Relaxed structures from a DFT study of the aqueous cleavage of the Zr-O bond of ZrF3-OZr(OH)3 (a cluster model of ZrO2) by H2O2 (keeping its O-O bond); 3 further explicit waters

They can include metastable forms and fragments. Learned potentials proposed many of the starting structures.

An intermediate (3 F, 11 H, 9 O and 2 Zr atoms, singlet), relaxed in B3LYP-D4 in a continuum of water:
25
pbc="F F F"
O 0.982 1.163 2.657
Zr -0.398 0.545 1.44
O -2.093 0.257 -0.043
O -1.498 -0.513 2.707
O 0.576 -1.008 0.402
Zr 0.712 -1.831 -1.741
F -0.641 -3.285 -1.4
F 1.168 -2.48 -3.568
F 2.064 -3.05 -0.82
O 0.211 0.114 -2.368
O -1.016 -0.683 -2.172
O -1.54 2.494 1.742
O 0.307 1.7 -0.37
O 2.818 -0.619 -1.835
H 1.629 1.651 3.178
H -2.823 -0.317 0.237
H -2.322 -0.999 2.563
H 0.28 1.128 -1.223
H 3.495 -0.952 -1.223
H 1.175 -1.518 0.973
H -2.452 2.555 1.411
H -0.126 2.543 -0.572
H -1.538 2.892 2.629
H 2.763 0.337 -1.673
H -1.733 -0.122 -0.928

An intermediate (3 F, 11 H, 9 O and 2 Zr atoms, singlet), relaxed in B3LYP-D4 in a continuum of water:
25
pbc="F F F"
O 0.112 -0.204 -2.301
Zr 1.156 -0.449 -0.561
O 0.786 1.729 0.106
O 2.836 0.712 -1.74
O -0.386 -0.856 0.513
Zr -2.371 -0.321 0.574
F -2.978 -2.074 1.376
F -4.237 0.479 0.712
F -1.704 1.657 0.77
O -2.343 0.139 -1.631
O -2.79 -1.213 -1.27
O 2.075 -2.205 -0.822
O 2.696 -0.094 1.107
O -2.161 0 2.877
H 0.45 0.06 -3.168
H -0.173 1.843 0.361
H 2.853 0.649 -2.709
H -2.699 -0.539 3.479
H -2.179 0.906 3.225
H -1.394 0.01 -1.999
H 2.039 -3.016 -0.297
H 2.531 0.572 1.795
H 3.758 0.623 -1.446
H 3.106 -0.858 1.545
H 1.018 2.451 -0.497

An intermediate (3 F, 11 H, 9 O and 2 Zr atoms, singlet), relaxed in B3LYP-D4 in a continuum of water:
25
pbc="F F F"
O 0.026 -0.16 -2.326
Zr 1.074 -0.537 -0.612
O 0.894 1.633 0.151
O 2.818 0.489 -1.804
O -0.481 -0.841 0.478
Zr -2.419 -0.162 0.58
F -3.166 -1.878 1.344
F -4.208 0.782 0.789
F -1.595 1.754 0.81
O -2.387 0.347 -1.615
O -2.924 -0.979 -1.277
O 1.841 -2.354 -0.929
O 2.663 -0.39 1.049
O -2.154 0.075 2.89
H 0.368 0.042 -3.207
H -0.051 1.82 0.413
H 3.6 0.804 -1.323
H -1.479 0.692 3.217
H -2.08 -0.726 3.433
H -1.455 0.158 -2
H 1.776 -3.171 -0.416
H 2.555 0.263 1.76
H 2.603 1.181 -2.451
H 2.992 -1.205 1.463
H 1.191 2.362 -0.416

An intermediate (3 F, 11 H, 9 O and 2 Zr atoms, singlet), relaxed in B3LYP-D4 in a continuum of water:
25
pbc="F F F"
O -0.29 1.789 -0.868
Zr 1.105 0.025 -1.406
O -0.452 -0.974 -2.283
O 2.549 1.262 -0.05
O 0.391 -0.584 0.555
Zr -1.574 -0.999 1.427
F -1.969 0.97 0.927
F -3.363 -1.122 2.301
F -0.691 -2.359 2.616
O -1.882 -2.586 0.129
O -2.33 -1.41 -0.628
O 2.512 -1.373 -1.517
O 1.672 1.239 -2.873
O -0.849 0.219 3.276
H -0.724 2.245 -1.606
H -1.595 -1.26 -1.345
H 2.334 1.311 0.897
H -0.746 -0.228 4.132
H -1.245 1.086 3.459
H 1.106 -1.021 1.045
H -0.995 1.576 -0.2
H 1.581 2.175 -3.092
H 3.47 -1.367 -1.389
H 2.751 2.171 -0.326
H -0.766 -0.785 -3.18

An intermediate (3 F, 11 H, 9 O and 2 Zr atoms, singlet), relaxed in B3LYP-D4 in a continuum of water:
25
pbc="F F F"
O -2.125 2.551 -1.402
Zr -1.315 0.811 -0.952
O 0.24 2.01 0.276
O -2.727 -0.416 -1.644
O -0.377 -0.782 0.191
Zr 1.666 -1.542 0.371
F 0.939 -3.393 0.67
F 3.559 -2.06 0.732
F 2.09 0.37 1.048
O 1.701 -2.07 -1.634
O 2.126 -0.664 -1.62
O 0.095 0.618 -2.432
O -2.469 1.028 1.065
O 1.252 -1.637 2.661
H 0.61 2.798 -0.152
H 1.316 -0.135 -2.004
H -2.737 -1.382 -1.691
H -2.094 0.588 1.845
H 1.681 -0.997 3.252
H -1.042 -1.419 0.497
H 0.331 1.352 -3.019
H -2.693 1.93 1.349
H 1.261 -2.492 3.121
H -2.299 3.46 -1.13
H 1.01 1.473 0.604

An intermediate (3 F, 11 H, 9 O and 2 Zr atoms, singlet), relaxed in B3LYP-D4 in a continuum of water:
25
pbc="F F F"
O -2.198 2.367 -0.481
Zr -0.52 1.537 0.202
O 0.191 3.007 1.319
O -1.402 0.343 1.629
O 1.221 0.228 0.398
Zr 1.625 -1.894 0.551
F 3.344 -1.738 -0.399
F 1.765 -3.866 0.808
F 2.147 -1.553 2.451
O -0.491 -1.994 1.57
O -1.484 -2.704 0.805
O 0.771 2.56 -1.454
O -0.77 0.148 -1.567
O 0.293 -2.139 -1.046
H -2.867 2.126 -1.136
H 0.825 3.733 1.262
H -2.351 0.388 1.816
H -0.897 -1.032 1.652
H -1.074 -2.645 -0.102
H 0.604 2.303 -2.376
H 0.827 3.53 -1.449
H -1.662 0.055 -1.934
H 0.511 -2.735 -1.778
H 1.97 0.758 0.717
H -0.38 -0.784 -1.458

The products' complex (3 F, 11 H, 9 O and 2 Zr atoms, singlet), relaxed in B3LYP-D4 in a continuum of water:
25
pbc="F F F"
O 0.929 -0.087 -3.445
Zr 0.868 -0.405 -1.507
O -0.077 1.601 -1.057
O 2.745 0.958 -1.476
O -1.021 -1.129 -1.26
Zr -2.281 0.295 2.387
F -3.202 1.501 3.669
F -3.899 0.143 1.213
F -1.716 -0.917 3.888
O -0.398 1.144 2.174
O -1.358 1.695 1.175
O 1.889 -2.1 -1.347
O 1.279 -0.176 0.704
O -1.688 -1.535 1.207
H 1.166 0.532 -4.146
H -0.612 1.664 -0.194
H 3.285 0.981 -0.669
H 3.363 0.91 -2.223
H -0.992 -2.092 1.589
H -1.446 -1.4 0.227
H 2.245 -2.59 -0.593
H 1.564 -0.97 1.182
H -1.777 -0.731 -1.717
H 0.636 0.327 1.309
H 0.499 2.381 -1.089

The products' complex (3 F, 11 H, 9 O and 2 Zr atoms, singlet), relaxed in B3LYP-D4 in a continuum of water:
25
pbc="F F F"
O -0.395 1.824 -2.7
Zr 0.557 -0.05 -1.706
O 1.087 1.549 -0.194
O -0.462 -1.338 -2.82
O 1.393 -1.337 -0.365
Zr -0.389 -0.504 3.269
F 1.518 -0.97 3.679
F -2.043 -1.622 3.509
F -0.674 0.337 5.047
O 0.143 1.167 2.17
O -1.295 0.83 1.961
O 2.084 0.361 -2.871
O -1.37 0.165 -0.545
O -0.074 -2.029 1.641
H -0.2 1.995 -3.636
H 0.886 2.468 -0.431
H -1.344 -1.729 -2.749
H -1.375 0.412 0.441
H 0.521 -1.778 0.851
H 2.306 -1.225 -0.06
H 2.646 1.048 -3.251
H -2.046 -0.517 -0.678
H -0.871 -2.437 1.269
H -1.349 1.969 -2.586
H 0.747 1.409 0.754

The reactants' complex (3 F, 11 H, 9 O and 2 Zr atoms, singlet), relaxed in B3LYP-D4 in a continuum of water:
25
pbc="F F F"
O -1.136 0.114 2.021
Zr -0.576 1.41 0.541
O -1.2 1.463 -1.412
O 0.151 -2.121 -0.78
O 1.101 0.512 0.086
Zr 1.972 -0.777 -1.158
F 2.824 -1.883 0.295
F 2.2 -2.101 -2.669
F 3.607 0.252 -1.598
O 1.141 -2.224 2.461
O -0.17 -2.288 1.866
O -2.802 2.147 0.854
O 0.672 0.228 -2.686
O 0.029 3.186 1.225
H -0.538 -1.348 1.994
H -2.12 1.473 -1.712
H 0.145 -2.991 -1.21
H -0.136 0.718 -2.309
H -1.985 0.155 2.484
H -3.123 2.885 0.311
H -3.118 2.32 1.756
H 0.405 -0.222 -3.502
H -0.039 -2.274 0.187
H 0.956 3.464 1.267
H 1.74 -2.099 1.687
